| Crystal | Symmetry | Case | Functional | Remark | Result |
|---|---|---|---|---|---|
| cubic W (tungsten) | Pm-3n | O interstitial defect, O2 partial pressure of 1 bar, provided no compound precipitates | r2SCAN+rVV10 on rescaled r2SCAN geometries | the same calculation in r2SCAN missed its lab check on heats of solution; beyond the dilute limit, so only a formal value | common logarithm of the equilibrium O-to-host atom ratio in solid solution at 100 °C 1.0; common logarithm of the equilibrium O-to-host atom ratio in solid solution at 400 °C -1.6 |
| isolated neutral K–Os atom pair | - | pair energy minus the sum of the isolated-atom energies, lowest state found | scalar-relativistic LDA | not checked against measurements | pair interaction energy at an interatomic distance of 0.7 Å 621.9 eV; pair interaction energy at an interatomic distance of 0.8 Å 368.4 eV; pair interaction energy at an interatomic distance of 0.9 Å 222.1 eV |
| gaseous Zr(iPr)Cl3⁻ | - | doublet, anion of: trichloro(isopropyl)zirconium | ωB97X-D3(BJ) | - | ZPE 2.577 eV |
| the reaction Ni(acac)2(g) + 4 SiH3Cl(g) → NiSi2(s) + 2 SiCl2(g) + 3 C2H2(g) + 4 CO(g) + 10 H2(g) | - | acac: acetylacetonate | r2SCAN+rVV10//rev-vdW-DF2 | this method missed its lab check, putting depositions too far uphill | electronic reaction energy ΔEr 16.50 eV; Gibbs free energy of reaction at 200 °C and 1 bar partial pressure of each gas 5.59 eV; Gibbs free energy of reaction at 300 °C and 1 bar partial pressure of each gas 3.67 eV; Gibbs free energy of reaction at 400 °C and 1 bar partial pressure of each gas 1.73 eV |
| non-resonant production of the Pt⁺/Cl⁻ ion pair by electron impact on gaseous PtCl | - | - | r2SCAN-D4//ωB97X-D3(BJ) | not checked against measurements | 0 K thermochemical threshold energy 9.01 eV |
| amorphous In-Ga-Zn oxide (In:Ga:Zn = 3:1:2) | - | Zn atom (bonded to 4 O at 1.93 to 2.12 Å), defect-free, quenched sample 5 | r²SCAN | such values missed their lab check; a learned potential made the glass | ⁶⁷Zn quadrupolar coupling constant C_Q -21.8 MHz; asymmetry ηQ of the quadrupole coupling tensor 0.80 |
| silver at the coincidence-lattice interface of copper (111) with the oxygen-terminated (0001) face of α-quartz SiO2 | - | solute at the most open of the Cu sites, 0.66 nm² of interface per solute, matching 4:1 surface unit cells, rotated 0°, SiO2 at 2.8% and 2.8% strain | r²SCAN | not checked against measurements; an idealized interface, with no sites tried inside the SiO2 | segregation energy ΔE_seg from a bulk Cu substitutional site (negative if bound) 0.41 eV |
| LaF3 (0001) surface | - | ligand transfer F* + BCl3 → Cl* + BFCl2, which hands Cl to a top La atom (originally bonded to 9 F), 1.33 nm² supercell | r2SCAN+rVV10 | - | interatomic Cl-La distance in the activated complex (bond made by the reaction) 2.93 Å; interatomic B-F distance in the activated complex (bond made by the reaction) 1.38 Å; boron-chlorine distance in the transition-state geometry, for the bond that breaks 2.06 Å; fluorine-lanthanum distance in the transition-state geometry, for the bond that breaks 5.25 Å; lower bound on ν‡, the imaginary frequency at the saddle point 33 cm⁻¹ |
| ZrBr4-adsorbed hydroxylated α-Al2O3 (0001) surface, 15.3 bridging OH groups/nm² | - | molecular adsorbate, areal density 0.73 nm⁻² | r2SCAN+rVV10 | - | E_def(surface) 1.80 eV; molecular deformation energy on adsorption 3.23 eV; adsorbate-surface interaction energy E_int at the adsorbed geometry -7.78 eV; non-local dispersion part of the adsorption energy -0.67 eV; ΔZPE of adsorption 0.02 eV; maximum harmonic frequency of the adsorbate 245 cm⁻¹ |
| tetragonal P4mm KNbO3(001) ferroelectric capacitor with Ag(001) electrodes under short-circuit boundary conditions | - | 17 cation planes thick, ending in NbO2, fcc Ag strained to fit the film, abrupt single-domain model, polarity named as it started | r2SCAN+rVV10 | not checked against measurements; the film lost most of its polarization as it relaxed | out-of-plane strain at the film center relative to bulk with the same in-plane lattice parameters -0.8 % |
| Heusler AlZrCu2 | Fm-3m | - | r2SCAN + spin-orbit coupling | not checked against measurements | squared free-carrier (Drude) plasma energy 30.0 eV² |
| AlN(0001), with NH2 on three in four of the top Al atoms and NH3 on the rest | - | RuO4 adsorbed, 1.00 nm² cell, gas at 10 Pa | transition-state theory on r2SCAN+rVV10 | not checked against measurements; the polar slab has an unscreened field | log₁₀ of the equilibrium fractional surface coverage of the undissociated molecule at 250 °C, reactions excluded -7.1 |
| Si dangling-bond defect (nearest neighbors: two O, one Si) near the Si0.75Ge0.25(110)/SiO2 interface with the Si0.75Ge0.25 epitaxially strained to Si | - | 1.4 Å into the amorphous SiO2 from interface 1, total charge 0, reaction: Si• + HF → Si-F + H | RPBE | one path at one site in one model; not checked against measurements | EIS relative to neutral DB + HF(g) 0.88 eV; ETS relative to neutral DB + HF(g) 1.53 eV; EFS relative to neutral DB + HF(g) -0.01 eV; energy of the separated products relative to the separated reactants -0.19 eV |
| the reaction Ni(cyclo[CCHCHCHCH])(Cp)* → Ni(Cp)* + cyclo[CCHCHCHCH]* on Ni-terminated δ-Ni2Si(100) (axes b < a < c) | - | - | RPBE//rev-vdW-DF2 | - | forward activation barrier from the adsorbed reactant 0.53 eV |
| an isolated pair of neutral I and Ta atoms | - | lowest electronic state found, relative to the separate atoms | scalar-relativistic LDA | not checked against measurements; lacks spin-orbit coupling, which matters here | pair interaction energy at an interatomic distance of 1.1 Å 193.6 eV; pair interaction energy at an interatomic distance of 1.2 Å 127.5 eV; pair interaction energy at an interatomic distance of 1.3 Å 85.20 eV; pair interaction energy at an interatomic distance of 1.4 Å 57.11 eV; pair interaction energy at an interatomic distance of 1.5 Å 37.02 eV; pair interaction energy at an interatomic distance of 1.6 Å 23.23 eV |
| beta-silicon nitride | - | Si self-interstitial, total spin moment of 1 μB in the -1 charge state and 0 μB in the -2 charge state | DD-r2SCAN + one-dimensional multiphonon theory with HSE06 coupling | other routes probably dominate; depends on where the coupling is taken; such values missed their lab check badly, and real capture can be far faster | electron capture cross section by direct multiphonon emission at 300 K for the defect in charge state -1 4.9e-22 cm² |